Relaxed structures from a DFT study of the reaction N-TiCl3* + NH3 + NH3 → N-TiCl2(NH2)* + NH3·HCl (co-reactant's ligand exchange; following N-H* + TiCl4 → N-TiCl3* + HCl; the grafted Ti is bonded to one N and two NH of the surface) on TiN(111), with a full layer of NH in the places of the next N

They can include metastable forms and reference structures, such as a clean host or a free molecule. Learned potentials proposed many of the starting structures, and made any amorphous part.

A slab (Cl3H17N50O12Ti49), relaxed in r2SCAN+rVV10 with the first 48 atoms held:
131
Lattice="10.3475 0 0 -5.1737 8.9612 0 0 0 27.5" pbc="T T F"
O 1.725 0 6
O 6.898 0 6
O -0.862 1.494 6
O 4.312 1.494 6
O 1.725 2.987 6
O 6.898 2.987 6
O -0.862 4.481 6
O 4.312 4.481 6
O -3.449 5.974 6
O 1.725 5.974 6
O -0.862 7.468 6
O 4.312 7.468 6
Ti 3.449 0 6.95
Ti 8.623 0 6.95
Ti 0.862 1.494 6.95
Ti 6.036 1.494 6.95
Ti -1.725 2.987 6.95
Ti 3.449 2.987 6.95
Ti 0.862 4.481 6.95
Ti 6.036 4.481 6.95
Ti -1.725 5.974 6.95
Ti 3.449 5.974 6.95
Ti -4.312 7.468 6.95
Ti 0.862 7.468 6.95
N 0 0 8.17
N 5.174 0 8.17
N 2.587 1.494 8.17
N 7.761 1.494 8.17
N 0 2.987 8.17
N 5.174 2.987 8.17
N -2.587 4.481 8.17
N 2.587 4.481 8.17
N 0 5.974 8.17
N 5.174 5.974 8.17
N -2.587 7.468 8.17
N 2.587 7.468 8.17
Ti 1.725 0 9.389
Ti 6.898 0 9.389
Ti -0.862 1.494 9.389
Ti 4.312 1.494 9.389
Ti 1.725 2.987 9.389
Ti 6.898 2.987 9.389
Ti -0.862 4.481 9.389
Ti 4.312 4.481 9.389
Ti -3.449 5.974 9.389
Ti 1.725 5.974 9.389
Ti -0.862 7.468 9.389
Ti 4.312 7.468 9.389
N 8.616 0.006 10.617
N 0.859 1.488 10.609
N 6.035 1.497 10.615
N -1.724 2.986 10.615
N 3.448 2.984 10.608
N 0.864 4.481 10.609
N 6.04 4.48 10.609
N -1.717 5.973 10.607
N 3.449 5.978 10.606
N -4.311 7.466 10.61
N 0.863 7.476 10.615
N -1.724 8.96 10.613
Ti 5.174 0.011 11.845
Ti 2.579 1.492 11.83
Ti 7.75 1.499 11.848
Ti 0.008 2.98 11.823
Ti 5.168 2.995 11.831
Ti -2.583 4.489 11.834
Ti 2.593 4.491 11.814
Ti 0.008 5.98 11.831
Ti 5.166 5.974 11.817
Ti -2.581 7.456 11.819
Ti 2.593 7.458 11.836
Ti 5.169 8.958 11.833
N 4.313 1.49 13.047
N 1.728 2.977 13.032
N -0.847 4.481 13.046
N 4.304 4.493 13.041
N -3.446 5.969 13.035
N 1.728 5.984 13.043
N 4.299 7.469 13.044
N -3.459 8.949 13.046
N 6.894 0.013 13.07
N -0.86 1.491 13.065
N 6.901 2.988 13.051
N -0.86 7.467 13.059
Ti 3.437 2.951 14.244
Ti 0.879 4.475 14.234
Ti 6.032 7.447 14.236
Ti 8.61 0.003 14.337
Ti 0.837 1.478 14.346
Ti -1.705 3.003 14.312
Ti 6.07 4.475 14.254
Ti -1.7 5.98 14.313
Ti 3.44 5.988 14.256
Ti 0.869 7.491 14.319
Ti -1.742 8.955 14.295
Ti 5.995 1.566 14.353
N 2.565 1.469 15.324
N 0.02 2.996 15.337
N -2.555 4.49 15.326
N 0.029 5.965 15.347
N -2.602 7.45 15.342
N 5.17 8.933 15.343
N 5.157 0.016 15.357
N 7.751 1.516 15.358
N 5.137 3.054 15.391
N 2.671 4.441 15.447
N 2.586 7.471 15.351
N 5.14 5.894 15.458
H 2.673 1.593 16.337
H 2.08 4.492 16.285
H 7.637 4.499 16.34
H 5.377 6.446 16.292
H 5.138 0.066 16.373
H 7.741 1.555 16.374
H 0.07 3.203 16.355
H 0.034 5.883 16.361
H 2.658 7.284 16.359
H -2.678 7.502 16.355
H -5.018 8.77 16.352
Ti 4.416 4.276 16.684
Cl 3.535 2.592 18.087
Cl 6.3 4.549 18.099
Cl 3.187 5.948 18.101
N 0.362 3.875 18.171
N -4.54 8.034 18.174
H 1.046 4.59 18.418
H 6.178 7.118 18.421
H 0.711 3.027 18.604
H -0.509 4.112 18.636
H 4.87 8.035 18.566
H -3.994 8.722 18.681

A slab (Cl3H17N50O12Ti49), relaxed in r2SCAN+rVV10 with the first 48 atoms held:
131
Lattice="10.3475 0 0 -5.1737 8.9612 0 0 0 27.5" pbc="T T F"
O 1.725 0 6
O 6.898 0 6
O -0.862 1.494 6
O 4.312 1.494 6
O 1.725 2.987 6
O 6.898 2.987 6
O -0.862 4.481 6
O 4.312 4.481 6
O -3.449 5.974 6
O 1.725 5.974 6
O -0.862 7.468 6
O 4.312 7.468 6
Ti 3.449 0 6.95
Ti 8.623 0 6.95
Ti 0.862 1.494 6.95
Ti 6.036 1.494 6.95
Ti -1.725 2.987 6.95
Ti 3.449 2.987 6.95
Ti 0.862 4.481 6.95
Ti 6.036 4.481 6.95
Ti -1.725 5.974 6.95
Ti 3.449 5.974 6.95
Ti -4.312 7.468 6.95
Ti 0.862 7.468 6.95
N 0 0 8.17
N 5.174 0 8.17
N 2.587 1.494 8.17
N 7.761 1.494 8.17
N 0 2.987 8.17
N 5.174 2.987 8.17
N -2.587 4.481 8.17
N 2.587 4.481 8.17
N 0 5.974 8.17
N 5.174 5.974 8.17
N -2.587 7.468 8.17
N 2.587 7.468 8.17
Ti 1.725 0 9.389
Ti 6.898 0 9.389
Ti -0.862 1.494 9.389
Ti 4.312 1.494 9.389
Ti 1.725 2.987 9.389
Ti 6.898 2.987 9.389
Ti -0.862 4.481 9.389
Ti 4.312 4.481 9.389
Ti -3.449 5.974 9.389
Ti 1.725 5.974 9.389
Ti -0.862 7.468 9.389
Ti 4.312 7.468 9.389
N 3.449 0 10.613
N 8.616 0.005 10.615
N 0.859 1.49 10.61
N 6.034 1.497 10.614
N -1.723 2.986 10.615
N 3.448 2.985 10.609
N 0.864 4.481 10.611
N 6.042 4.479 10.61
N -1.717 5.973 10.609
N 3.45 5.977 10.607
N -4.31 7.466 10.609
N 0.861 7.475 10.614
Ti 5.171 0.01 11.839
Ti 2.58 1.493 11.833
Ti 7.749 1.498 11.843
Ti 0.007 2.986 11.827
Ti 5.169 2.997 11.835
Ti -2.578 4.485 11.838
Ti 2.592 4.49 11.819
Ti 0.01 5.98 11.836
Ti 5.17 5.971 11.815
Ti -2.583 7.46 11.825
Ti 2.589 7.458 11.83
Ti 5.167 8.954 11.829
N 4.315 1.491 13.05
N 1.727 2.979 13.038
N 4.305 4.494 13.042
N -3.447 5.972 13.037
N 1.726 5.982 13.046
N 4.301 7.47 13.039
N -3.456 8.947 13.047
N 6.895 0.012 13.061
N 9.483 1.492 13.056
N 6.901 2.987 13.052
N -0.847 4.477 13.056
N -0.859 7.467 13.057
Ti 3.442 5.995 14.246
Ti 8.611 0.01 14.332
Ti 0.85 1.463 14.319
Ti -1.722 2.989 14.322
Ti 3.437 2.955 14.25
Ti 0.874 4.472 14.254
Ti 6.067 4.476 14.252
Ti -1.702 5.973 14.305
Ti 0.871 7.486 14.31
Ti 6.037 7.459 14.254
Ti -1.732 8.956 14.296
Ti 6 1.566 14.353
N 2.569 1.472 15.322
N -2.561 4.489 15.328
N -2.596 7.451 15.349
N 2.586 7.475 15.345
N 5.174 8.935 15.325
N 5.161 0.014 15.359
N 7.759 1.508 15.356
N 0.021 2.985 15.353
N 5.139 3.059 15.395
N 2.675 4.447 15.446
N 5.136 5.903 15.449
N 0.028 5.968 15.354
H 2.671 1.585 16.335
H 7.625 4.507 16.34
H 2.122 4.587 16.298
H 5.383 6.427 16.295
H 5.155 0.047 16.375
H 7.664 1.459 16.39
H 0.014 2.978 16.369
H 0.026 5.966 16.371
H 2.652 7.3 16.355
H -2.616 7.467 16.366
H 5.181 8.897 16.381
Ti 4.418 4.29 16.684
H 6.11 1.67 18.103
Cl 3.619 2.566 18.092
Cl 6.268 4.697 18.097
Cl 3.119 5.914 18.087
N 4.974 8.798 18.143
H 9.335 0.439 18.242
N 7.069 1.376 18.284
H 4.687 7.871 18.45
H 0.518 0.175 18.773
H 7.008 0.545 18.864
H 7.443 2.118 18.869

A slab (Cl3H17N50O12Ti49), relaxed in r2SCAN+rVV10 with the first 48 atoms held:
131
Lattice="10.3475 0 0 -5.1737 8.9612 0 0 0 27.5" pbc="T T F"
O 1.725 0 6
O 6.898 0 6
O -0.862 1.494 6
O 4.312 1.494 6
O 1.725 2.987 6
O 6.898 2.987 6
O -0.862 4.481 6
O 4.312 4.481 6
O -3.449 5.974 6
O 1.725 5.974 6
O -0.862 7.468 6
O 4.312 7.468 6
Ti 3.449 0 6.95
Ti 8.623 0 6.95
Ti 0.862 1.494 6.95
Ti 6.036 1.494 6.95
Ti -1.725 2.987 6.95
Ti 3.449 2.987 6.95
Ti 0.862 4.481 6.95
Ti 6.036 4.481 6.95
Ti -1.725 5.974 6.95
Ti 3.449 5.974 6.95
Ti -4.312 7.468 6.95
Ti 0.862 7.468 6.95
N 0 0 8.17
N 5.174 0 8.17
N 2.587 1.494 8.17
N 7.761 1.494 8.17
N 0 2.987 8.17
N 5.174 2.987 8.17
N -2.587 4.481 8.17
N 2.587 4.481 8.17
N 0 5.974 8.17
N 5.174 5.974 8.17
N -2.587 7.468 8.17
N 2.587 7.468 8.17
Ti 1.725 0 9.389
Ti 6.898 0 9.389
Ti -0.862 1.494 9.389
Ti 4.312 1.494 9.389
Ti 1.725 2.987 9.389
Ti 6.898 2.987 9.389
Ti -0.862 4.481 9.389
Ti 4.312 4.481 9.389
Ti -3.449 5.974 9.389
Ti 1.725 5.974 9.389
Ti -0.862 7.468 9.389
Ti 4.312 7.468 9.389
N 3.449 0 10.612
N 8.616 0.005 10.616
N 0.858 1.488 10.609
N 6.035 1.498 10.614
N -1.724 2.985 10.615
N 3.448 2.985 10.609
N 0.864 4.48 10.61
N 6.041 4.481 10.61
N -1.717 5.973 10.608
N 3.45 5.977 10.608
N -4.311 7.466 10.61
N 0.862 7.475 10.615
Ti 5.175 0.011 11.837
Ti 2.58 1.493 11.83
Ti 7.751 1.497 11.846
Ti 0.007 2.983 11.826
Ti 5.171 2.998 11.833
Ti -2.579 4.485 11.837
Ti 2.592 4.49 11.819
Ti 0.011 5.976 11.834
Ti 5.168 5.974 11.819
Ti -2.584 7.46 11.821
Ti 2.587 7.46 11.833
Ti 5.166 8.954 11.833
N 4.312 1.491 13.045
N 1.725 2.98 13.037
N 4.305 4.493 13.042
N -3.448 5.972 13.038
N 1.727 5.983 13.049
N -0.856 7.468 13.05
N 4.304 7.469 13.046
N -3.458 8.945 13.048
N 6.895 0.012 13.067
N 9.483 1.49 13.06
N 6.9 2.986 13.05
N -0.845 4.48 13.052
Ti 3.434 2.954 14.247
Ti 8.618 0.004 14.336
Ti 0.846 1.467 14.321
Ti 5.994 1.564 14.348
Ti -1.719 2.998 14.303
Ti 0.872 4.474 14.253
Ti 6.067 4.473 14.254
Ti -1.708 5.977 14.301
Ti 3.445 5.993 14.25
Ti -4.298 7.456 14.268
Ti 0.87 7.488 14.318
Ti -1.74 8.953 14.289
N 2.568 1.47 15.316
N -2.56 4.488 15.325
N -2.595 7.451 15.344
N 2.586 7.472 15.349
N 5.168 8.941 15.337
N 5.155 0.013 15.354
N 7.753 1.514 15.361
N 0.019 2.989 15.351
N 5.135 3.053 15.393
N 2.674 4.443 15.442
N 0.025 5.97 15.352
N 5.136 5.894 15.456
H 2.674 1.581 16.33
H 7.632 4.521 16.337
H 2.121 4.584 16.295
H 5.401 6.418 16.297
H 5.104 0.075 16.367
H 7.729 1.535 16.378
H 0.013 2.979 16.367
H -0.013 5.959 16.368
H 2.658 7.285 16.357
H -2.418 7.499 16.359
H -5.089 8.814 16.378
Ti 4.415 4.267 16.691
Cl 3.569 2.55 18.087
Cl 6.262 4.638 18.103
Cl 3.096 5.894 18.091
N 5.511 8.305 18.119
H -3.995 7.743 18.2
H -0.53 7.542 18.268
N -1.523 7.756 18.257
H 4.744 7.727 18.457
H -1.599 8.736 18.521
H 0.443 0.129 18.752
H -1.921 7.213 19.018

A slab (Cl3H17N50O12Ti49), relaxed in r2SCAN+rVV10 with the first 48 atoms held:
131
Lattice="10.3475 0 0 -5.1737 8.9612 0 0 0 27.5" pbc="T T F"
O 1.725 0 6
O 6.898 0 6
O -0.862 1.494 6
O 4.312 1.494 6
O 1.725 2.987 6
O 6.898 2.987 6
O -0.862 4.481 6
O 4.312 4.481 6
O -3.449 5.974 6
O 1.725 5.974 6
O -0.862 7.468 6
O 4.312 7.468 6
Ti 3.449 0 6.95
Ti 8.623 0 6.95
Ti 0.862 1.494 6.95
Ti 6.036 1.494 6.95
Ti -1.725 2.987 6.95
Ti 3.449 2.987 6.95
Ti 0.862 4.481 6.95
Ti 6.036 4.481 6.95
Ti -1.725 5.974 6.95
Ti 3.449 5.974 6.95
Ti -4.312 7.468 6.95
Ti 0.862 7.468 6.95
N 0 0 8.17
N 5.174 0 8.17
N 2.587 1.494 8.17
N 7.761 1.494 8.17
N 0 2.987 8.17
N 5.174 2.987 8.17
N -2.587 4.481 8.17
N 2.587 4.481 8.17
N 0 5.974 8.17
N 5.174 5.974 8.17
N -2.587 7.468 8.17
N 2.587 7.468 8.17
Ti 1.725 0 9.389
Ti 6.898 0 9.389
Ti -0.862 1.494 9.389
Ti 4.312 1.494 9.389
Ti 1.725 2.987 9.389
Ti 6.898 2.987 9.389
Ti -0.862 4.481 9.389
Ti 4.312 4.481 9.389
Ti -3.449 5.974 9.389
Ti 1.725 5.974 9.389
Ti -0.862 7.468 9.389
Ti 4.312 7.468 9.389
N 3.451 -0.001 10.615
N 8.615 0.005 10.615
N 0.86 1.488 10.607
N 6.035 1.497 10.616
N -1.724 2.987 10.613
N 3.449 2.983 10.608
N 0.864 4.481 10.611
N 6.041 4.481 10.608
N -1.717 5.974 10.608
N 3.447 5.977 10.607
N -4.312 7.466 10.61
N 0.861 7.476 10.616
Ti 5.176 0.011 11.849
Ti 2.578 1.495 11.833
Ti 7.754 1.5 11.846
Ti 0.008 2.976 11.821
Ti 5.17 2.998 11.832
Ti -2.581 4.487 11.832
Ti 2.593 4.487 11.818
Ti 0.007 5.98 11.834
Ti 5.163 5.973 11.815
Ti -2.583 7.458 11.823
Ti 2.593 7.461 11.837
Ti 5.166 8.959 11.83
N 1.727 2.981 13.035
N 6.901 2.984 13.047
N -0.848 4.483 13.045
N 4.305 4.493 13.043
N -3.442 5.967 13.033
N 1.73 5.986 13.045
N 4.302 7.47 13.044
N -3.457 8.948 13.046
N 6.89 0.01 13.071
N 4.309 1.491 13.05
N 9.485 1.491 13.06
N -0.86 7.466 13.066
Ti 0.883 4.474 14.232
Ti 6.073 4.474 14.245
Ti 6.033 7.453 14.233
Ti 8.603 0.006 14.32
Ti 0.847 1.48 14.312
Ti -1.709 3 14.296
Ti 3.439 2.955 14.255
Ti -1.701 5.988 14.343
Ti 3.444 5.988 14.258
Ti 0.868 7.477 14.338
Ti -1.745 8.952 14.313
Ti 5.997 1.564 14.353
N 2.564 1.47 15.326
N 0.021 2.993 15.342
N -2.554 4.489 15.325
N 0.027 5.962 15.344
N -2.605 7.456 15.337
N 5.169 8.932 15.346
N 5.161 0.019 15.36
N 7.756 1.516 15.358
N 5.135 3.052 15.39
N 2.586 7.47 15.352
N 2.673 4.467 15.459
N 5.166 5.881 15.451
H 2.637 1.609 16.339
H 2.077 4.541 16.293
H 7.628 4.458 16.337
H 0.078 5.734 16.349
H 5.421 6.42 16.288
H 5.134 0.046 16.376
H 7.73 1.56 16.374
H 0.023 3.115 16.352
H 2.707 7.313 16.36
H -2.818 7.518 16.351
H -5.1 8.891 16.36
Ti 4.437 4.284 16.686
Cl 3.285 2.764 18.099
Cl 6.339 4.211 18.088
Cl 3.574 6.163 18.104
N 0.475 4.863 18.17
N -3.594 7.599 18.166
H 1.103 4.104 18.428
H 5.781 7.433 18.419
H 0.909 5.69 18.57
H -3.092 6.816 18.572
H -0.399 4.709 18.663
H -3.291 8.437 18.652

A slab (Cl2H13N49O12Ti49), relaxed in r2SCAN+rVV10 with the first 48 atoms held:
125
Lattice="10.3475 0 0 -5.1737 8.9612 0 0 0 27.5" pbc="T T F"
O 1.725 0 6
O 6.898 0 6
O -0.862 1.494 6
O 4.312 1.494 6
O 1.725 2.987 6
O 6.898 2.987 6
O -0.862 4.481 6
O 4.312 4.481 6
O -3.449 5.974 6
O 1.725 5.974 6
O -0.862 7.468 6
O 4.312 7.468 6
Ti 3.449 0 6.95
Ti 8.623 0 6.95
Ti 0.862 1.494 6.95
Ti 6.036 1.494 6.95
Ti -1.725 2.987 6.95
Ti 3.449 2.987 6.95
Ti 0.862 4.481 6.95
Ti 6.036 4.481 6.95
Ti -1.725 5.974 6.95
Ti 3.449 5.974 6.95
Ti -4.312 7.468 6.95
Ti 0.862 7.468 6.95
N 0 0 8.17
N 5.174 0 8.17
N 2.587 1.494 8.17
N 7.761 1.494 8.17
N 0 2.987 8.17
N 5.174 2.987 8.17
N -2.587 4.481 8.17
N 2.587 4.481 8.17
N 0 5.974 8.17
N 5.174 5.974 8.17
N -2.587 7.468 8.17
N 2.587 7.468 8.17
Ti 1.725 0 9.389
Ti 6.898 0 9.389
Ti -0.862 1.494 9.389
Ti 4.312 1.494 9.389
Ti 1.725 2.987 9.389
Ti 6.898 2.987 9.389
Ti -0.862 4.481 9.389
Ti 4.312 4.481 9.389
Ti -3.449 5.974 9.389
Ti 1.725 5.974 9.389
Ti -0.862 7.468 9.389
Ti 4.312 7.468 9.389
N 3.451 0 10.613
N 8.617 0.004 10.614
N 0.86 1.491 10.609
N 6.036 1.495 10.614
N -1.724 2.986 10.613
N 3.448 2.984 10.61
N 0.862 4.48 10.611
N 6.04 4.48 10.609
N -1.719 5.975 10.608
N 3.447 5.975 10.608
N -4.31 7.468 10.608
N 0.862 7.474 10.615
Ti 5.177 0.008 11.844
Ti 2.579 1.489 11.834
Ti 7.755 1.498 11.843
Ti 0.001 2.983 11.828
Ti 5.17 2.993 11.832
Ti -2.575 4.485 11.833
Ti 2.589 4.486 11.825
Ti 0.007 5.978 11.834
Ti 5.167 5.977 11.819
Ti -2.585 7.463 11.824
Ti 2.589 7.464 11.832
Ti 5.17 8.957 11.829
N 1.729 2.982 13.041
N 4.305 4.489 13.043
N -3.444 5.97 13.034
N 1.725 5.983 13.05
N 4.304 7.467 13.045
N 6.89 0.013 13.068
N -0.862 1.492 13.057
N 4.313 1.493 13.053
N 6.903 2.983 13.052
N -0.85 4.479 13.056
N -0.859 7.469 13.058
N -3.456 8.947 13.052
Ti 6.063 4.475 14.24
Ti -4.305 7.458 14.249
Ti 3.442 0 14.299
Ti 0.857 1.477 14.302
Ti -1.718 3.002 14.314
Ti 3.446 2.966 14.268
Ti 0.873 4.472 14.258
Ti -1.709 5.973 14.304
Ti 3.436 5.981 14.259
Ti 0.874 7.48 14.317
Ti 3.441 8.959 14.298
Ti 6.005 1.554 14.355
N 2.571 1.476 15.323
N -2.567 4.491 15.334
N 5.164 0.01 15.364
N 7.762 1.506 15.365
N 0.02 2.984 15.356
N 5.149 3.045 15.386
N 2.645 4.473 15.414
N 5.162 5.885 15.414
N 0.021 5.97 15.353
N -2.597 7.453 15.351
N 2.591 7.469 15.352
N 5.169 8.934 15.351
H 2.636 1.619 16.336
H 2.185 4.483 16.327
H 7.543 4.514 16.333
H 5.308 6.419 16.277
H 5.142 0.039 16.38
H 7.784 1.454 16.379
H 0.039 2.987 16.372
H 0.007 5.954 16.369
H 2.708 7.339 16.361
H -2.607 7.477 16.366
H 5.173 8.926 16.368
Ti 4.545 4.256 16.774
N 6.139 4.095 17.83
H 6.655 3.224 17.872
Cl 3.202 2.833 18.082
Cl 3.853 6.169 18.127
H 6.192 4.568 18.725

A slab (Cl2H13N49O12Ti49), relaxed in r2SCAN+rVV10 with the first 48 atoms held:
125
Lattice="10.3475 0 0 -5.1737 8.9612 0 0 0 27.5" pbc="T T F"
O 1.725 0 6
O 6.898 0 6
O -0.862 1.494 6
O 4.312 1.494 6
O 1.725 2.987 6
O 6.898 2.987 6
O -0.862 4.481 6
O 4.312 4.481 6
O -3.449 5.974 6
O 1.725 5.974 6
O -0.862 7.468 6
O 4.312 7.468 6
Ti 3.449 0 6.95
Ti 8.623 0 6.95
Ti 0.862 1.494 6.95
Ti 6.036 1.494 6.95
Ti -1.725 2.987 6.95
Ti 3.449 2.987 6.95
Ti 0.862 4.481 6.95
Ti 6.036 4.481 6.95
Ti -1.725 5.974 6.95
Ti 3.449 5.974 6.95
Ti -4.312 7.468 6.95
Ti 0.862 7.468 6.95
N 0 0 8.17
N 5.174 0 8.17
N 2.587 1.494 8.17
N 7.761 1.494 8.17
N 0 2.987 8.17
N 5.174 2.987 8.17
N -2.587 4.481 8.17
N 2.587 4.481 8.17
N 0 5.974 8.17
N 5.174 5.974 8.17
N -2.587 7.468 8.17
N 2.587 7.468 8.17
Ti 1.725 0 9.389
Ti 6.898 0 9.389
Ti -0.862 1.494 9.389
Ti 4.312 1.494 9.389
Ti 1.725 2.987 9.389
Ti 6.898 2.987 9.389
Ti -0.862 4.481 9.389
Ti 4.312 4.481 9.389
Ti -3.449 5.974 9.389
Ti 1.725 5.974 9.389
Ti -0.862 7.468 9.389
Ti 4.312 7.468 9.389
N 3.451 0 10.613
N 8.618 0.004 10.614
N 0.86 1.489 10.608
N 6.035 1.495 10.615
N 3.449 2.984 10.609
N 8.622 2.986 10.614
N 0.862 4.48 10.609
N 6.04 4.481 10.609
N -1.72 5.975 10.609
N 3.449 5.977 10.607
N -4.31 7.467 10.611
N 0.862 7.474 10.614
Ti 5.176 0.008 11.845
Ti 2.578 1.487 11.833
Ti 7.753 1.494 11.845
Ti 0.005 2.982 11.826
Ti 5.173 2.995 11.833
Ti -2.579 4.487 11.835
Ti 2.589 4.488 11.819
Ti 0.006 5.977 11.831
Ti 5.168 5.974 11.822
Ti -2.583 7.465 11.829
Ti 2.59 7.465 11.83
Ti 5.169 8.958 11.835
N 1.726 2.981 13.034
N 4.308 4.491 13.043
N 1.729 5.98 13.044
N 6.9 5.968 13.04
N 4.305 7.471 13.047
N 6.892 0.014 13.067
N 4.313 1.488 13.051
N 9.484 1.491 13.058
N 6.898 2.984 13.052
N -0.847 4.479 13.051
N -0.862 7.468 13.058
N -3.453 8.95 13.057
Ti 3.442 2.962 14.238
Ti 0.87 4.47 14.248
Ti 3.436 0.001 14.315
Ti 8.607 0 14.316
Ti 0.857 1.479 14.307
Ti -1.72 2.995 14.297
Ti 6.057 4.474 14.268
Ti -1.705 5.972 14.302
Ti 3.451 5.99 14.258
Ti 0.872 7.474 14.298
Ti 6.04 7.455 14.258
Ti 6 1.551 14.354
N 2.568 1.481 15.334
N -2.564 4.487 15.323
N 5.163 0.006 15.365
N 7.757 1.507 15.363
N 0.018 2.989 15.35
N 5.136 3.038 15.387
N 2.67 4.447 15.414
N 5.151 5.921 15.414
N 0.028 5.965 15.351
N -2.594 7.449 15.356
N 2.585 7.465 15.352
N 5.167 8.942 15.353
H 2.669 1.7 16.332
H 7.625 4.501 16.336
H 2.133 4.588 16.276
H 5.373 6.324 16.327
H 7.743 1.542 16.379
H -0.002 3.012 16.366
H 0.029 5.953 16.368
H 2.64 7.297 16.36
H -2.605 7.43 16.372
H 0.027 8.922 16.378
H 5.184 8.941 16.369
Ti 4.388 4.168 16.773
N 3.73 2.707 17.83
H 4.229 1.827 17.876
Cl 6.292 4.619 18.082
Cl 3.076 5.723 18.126
H 3.292 2.899 18.724

A slab (Cl2H13N49O12Ti49), relaxed in r2SCAN+rVV10 with the first 48 atoms held:
125
Lattice="10.3475 0 0 -5.1737 8.9612 0 0 0 27.5" pbc="T T F"
O 1.725 0 6
O 6.898 0 6
O -0.862 1.494 6
O 4.312 1.494 6
O 1.725 2.987 6
O 6.898 2.987 6
O -0.862 4.481 6
O 4.312 4.481 6
O -3.449 5.974 6
O 1.725 5.974 6
O -0.862 7.468 6
O 4.312 7.468 6
Ti 3.449 0 6.95
Ti 8.623 0 6.95
Ti 0.862 1.494 6.95
Ti 6.036 1.494 6.95
Ti -1.725 2.987 6.95
Ti 3.449 2.987 6.95
Ti 0.862 4.481 6.95
Ti 6.036 4.481 6.95
Ti -1.725 5.974 6.95
Ti 3.449 5.974 6.95
Ti -4.312 7.468 6.95
Ti 0.862 7.468 6.95
N 0 0 8.17
N 5.174 0 8.17
N 2.587 1.494 8.17
N 7.761 1.494 8.17
N 0 2.987 8.17
N 5.174 2.987 8.17
N -2.587 4.481 8.17
N 2.587 4.481 8.17
N 0 5.974 8.17
N 5.174 5.974 8.17
N -2.587 7.468 8.17
N 2.587 7.468 8.17
Ti 1.725 0 9.389
Ti 6.898 0 9.389
Ti -0.862 1.494 9.389
Ti 4.312 1.494 9.389
Ti 1.725 2.987 9.389
Ti 6.898 2.987 9.389
Ti -0.862 4.481 9.389
Ti 4.312 4.481 9.389
Ti -3.449 5.974 9.389
Ti 1.725 5.974 9.389
Ti -0.862 7.468 9.389
Ti 4.312 7.468 9.389
N 3.452 0 10.613
N 8.618 0.004 10.614
N 0.86 1.491 10.609
N 6.035 1.496 10.614
N -1.724 2.986 10.613
N 3.448 2.984 10.61
N 0.862 4.48 10.611
N 6.04 4.48 10.609
N -1.719 5.974 10.609
N 3.448 5.975 10.607
N -4.31 7.468 10.609
N 0.862 7.474 10.615
Ti 5.178 0.008 11.845
Ti 2.579 1.489 11.835
Ti 7.755 1.497 11.845
Ti 0.001 2.984 11.829
Ti 5.169 2.992 11.834
Ti -2.576 4.485 11.834
Ti 2.59 4.486 11.823
Ti 0.007 5.976 11.836
Ti 5.167 5.977 11.818
Ti -2.584 7.463 11.825
Ti 2.59 7.463 11.83
Ti 5.17 8.957 11.83
N 1.729 2.983 13.04
N 4.305 4.489 13.042
N -3.444 5.97 13.034
N 1.725 5.982 13.048
N 4.305 7.468 13.044
N 6.891 0.012 13.067
N -0.862 1.493 13.057
N 4.314 1.493 13.052
N 6.902 2.983 13.051
N -0.851 4.479 13.057
N -0.86 7.468 13.058
N -3.455 8.947 13.051
Ti 6.063 4.476 14.24
Ti -4.305 7.457 14.248
Ti 3.442 0.001 14.299
Ti 0.856 1.477 14.301
Ti -1.718 3.002 14.314
Ti 3.446 2.967 14.268
Ti 0.874 4.471 14.258
Ti -1.707 5.973 14.306
Ti 3.437 5.981 14.257
Ti 0.874 7.481 14.316
Ti 3.439 8.958 14.299
Ti 6.005 1.555 14.354
N 2.57 1.477 15.323
N -2.566 4.492 15.335
N 5.164 0.01 15.363
N 7.761 1.506 15.364
N 0.02 2.984 15.355
N 5.149 3.046 15.387
N 2.645 4.474 15.414
N 5.162 5.886 15.415
N 0.022 5.97 15.353
N -2.596 7.454 15.35
N 2.591 7.468 15.352
N 5.169 8.933 15.351
H 2.636 1.623 16.336
H 2.186 4.484 16.328
H 7.542 4.514 16.333
H 5.306 6.423 16.277
H 5.144 0.04 16.379
H 7.78 1.455 16.378
H 0.041 2.985 16.371
H 0.013 5.956 16.369
H 2.71 7.334 16.36
H -2.607 7.477 16.366
H 5.177 8.928 16.368
Ti 4.545 4.258 16.773
N 6.138 4.097 17.831
H 6.651 3.225 17.875
Cl 3.2 2.836 18.083
Cl 3.853 6.172 18.127
H 6.188 4.569 18.726
